r2SCAN+rVV10 gives MoCl5 adsorbed on a full inhibitor layer of methanesulfonic acid (bound by MeSO3H + OH* → CH3SO3* + H2O; 3.6 per nm²) on amorphous Al2O3 with 7.2 OH/nm² (1.11 nm² cell) (remark: not checked against measurements; one patch of a glass that a learned potential made; the slab has a lower form) an adsorption energy for molecular (undissociated) adsorption, negative if favourable of -1.15 eV. r2SCAN with spin–orbit coupling + Boltzmann transport with a constant mean free path predicts that TlCu4S3 (space group P4/mmm, No. 123) (r2SCAN structure) (remark: not checked against measurements) has an orbital MR (B ⊥ I, Bλ = 100 T nm, three-axis average) of 1.3 %, an orbital MR (B ⊥ I, Bλ = 1000 T nm, three-axis average) of 51 %, an orbital Δρ∥/ρ0 averaged over three axes at Bℓ = 100 T·nm of 0.54 % and an orbital Δρ∥/ρ0 averaged over three axes at Bℓ = 1000 T·nm of 14 %. ωB97M-V//r2SCAN+rVV10 predicts that the reaction Si(nPr)(OMe)3 → Si(nPr)(OMe)2* + OMe* (Si(nPr)(OMe)3 = trimethoxy(propyl)silane) on amorphous TiO2 with 4.1 OH per nm² (1.46 nm² cell) (remark: not checked against measurements; one patch of a glass that a learned potential made) has a reaction energy to the adsorbed products, relative to the separated reactants of -1.62 eV. ωB97M-V/SMD//B3LYP-D4 predicts that the third transition state in the aqueous cleavage of the B-O bond of B(OH)2-OSi(OH)3 (a cluster model of borosilicate glass) by acid hydrolysis with H3O⁺ (3 further explicit waters, etchant at 1 mol/L, associative path; at this point: B-O breaks and H transfer) has a B-O WBO (bond to leaving group) of 0.30, an IAO charge on the central B atom of 0.95 e and a partial charge on the leaving oxygen from intrinsic atomic orbital analysis of -0.83 e. optB88-vdW//rev-vdW-DF2 predicts that the reaction Ir(cod)(Cp)* + O* → Ir(Cp)* + cyclo[CH(O)CH2CH2CHCHCH2CH2CH]* on Ir(111) (cod: 1,5-cyclooctadiene) (remark: the same calculation in rev-vdW-DF2 missed its lab check; the path may rise further; only an estimate, as no saddle converged) has an ETS − EIS, with the reactants adsorbed separately as the initial state of 0.08 eV. ωB97M-V without VV10//ωB97X-D3(BJ) gives gaseous CHClBrI (name: bromochloroiodomethane) a permanent dipole moment of 0.87 D. ωB97M-V/SMD//B3LYP-D4 gives the aqueous cleavage of the Ga-As bond of Ga(OH)2(H2O)-AsH2 (a cluster model of GaAs) by acid hydrolysis with H3O⁺ (2 further explicit waters, etchant at 1 mol/L, hydrolysis) (remark: this method missed its lab check; the metal has fewer neighbors than in many solids, so may react far more easily than its film; the metal may hold too few waters; ωB97M-V's barriers on metals are below measured ones) a largest free energy barrier at 25 °C measured from the reactants or any preceding minimum of 72.6 kJ/mol and a log10 of the reaction rate per bond in 1/s from the Eyring equation at 25 °C with 1 M etchant of 0.1. rev-vdW-DF2 gives CH2N/Mo3Si(110) (Si-terminated) a net QTAIM charge on the adsorbate of -1.26 e, a work function shift on adsorption at 1 adsorbate per 1.35 nm² of -0.16 eV and a highest harmonic vibrational frequency of the adsorbate of 3082 cm-1.